- cubic Cu2Ta (space group Fd-3m), (110) in-plane biaxial strain of +1.6%: PBEsol atomic volume 13.5 Å3/atom